At the HSE06 hybrid DFT level, KP5 (space group Imm2) shows a calculated Eg^dir of 2.15 eV.
According to r2SCAN+rVV10, TiMnRu4Sb2 (space group P4/mmm) has a total magnetic moment per atom of 0.62 μB per atom.
According to HSEsol, Cs2PdBrCl4 (space group P4/mmm) has a density ρ of 3.63 g/cm^3.
According to r2SCAN meta-GGA, tetragonal Mn₂FeIrAs₂ (space group P-4m2, tetragonal) has a formation energy of -0.26 eV/atom.
At the r2SCAN+rVV10 level, monoclinic Sr₂(OH)₃F (space group P2₁, monoclinic) shows a formation energy of -2.36 eV/atom.
At the PBEsol+U+V level, KVOF3 (space group Cm) (element: V) shows an average Hubbard interaction ⟨U⟩ by the linear-response (LR) method of 5.63 eV, an average metal–ligand intersite Hubbard V from linear response of 1.37 eV and a d-projected weight at the valence-band maximum (VBM) within PBEsol+U+V of 63 %.
At the r2SCAN meta-GGA level, hexagonal Nb₅Au₇ (space group P-6m2, hexagonal) shows a formation energy of -0.11 eV/atom.
According to r2SCAN+U fit to orders, rhombohedral nickel trifluoride (NiF₃) (space group R-3, rhombohedral) has a magnon bandwidth from energy mapping of 38 meV, a Curie-Weiss temperature from energy mapping of 98 K and a spin stiffness D (fit to magnetic orderings) of 141 meV Å².
As measured, BaO2 (I4/mmm) has a density of 5.43 g/cm³ (tetragonal). According to r2SCAN meta-GGA, CaC2-type barium peroxide has a density ρ of 5.65 g/cm^3, an E_hull (compound itself excluded from the hull) of -208 meV per atom and an E_coh per atom of 4.66 eV/atom.
At the r2SCAN meta-GGA level, Hf2MnFe2Ga (space group Cmcm) shows a maximum local moment m_max of 2.75 Bohr magnetons, a μ0M of 0.00 T, an absolute DOS spin polarization at EF of 0.0 % and a ferromagnetic stabilization energy relative to the lowest competing magnetic order of -19 meV per magnetic atom.
According to r2SCAN meta-GGA, hexagonal CoCu₃In₂ (space group P6₃/mmc, hexagonal) has a mean atomic volume of 14.8 Å^3/atom.
According to HSE06 hybrid DFT, tetragonal KGa₃ (space group I-4m2, tetragonal) has a calculated bandgap energy of 0.57 eV.
According to r2SCAN meta-GGA, orthorhombic hafnium(IV) nitride (Hf₃N₄) (space group Pnma, orthorhombic) has a formation energy of -1.87 eV/atom.
According to r2SCAN+rVV10, rhombohedral Na₅Ti₃O₈ (space group R-3m, rhombohedral) (remark: the magnetic order is undecided) has a maximum local moment m_max of 0.23 Bohr magnetons, a μ0M of 0.00 T, an absolute DOS spin polarization at EF of 0.0 % and a ferromagnetic stabilization energy relative to the lowest competing magnetic order of 0.0 meV per magnetic atom.
At the r2SCAN+rVV10 level, SrPtSb-type BaPtAs shows a density ρ of 8.79 g/cm^3, an E_coh per atom of 4.93 eV/atom and a N(EF) of 0.552 per eV per atom.
According to r2SCAN meta-GGA, triclinic NaEuTi₂O₆ (space group P1, triclinic) has a density ρ of 5.03 g/cm^3, an E_hull (compound itself excluded from the hull) of 38 meV per atom and an E_coh per atom of 6.08 eV/atom.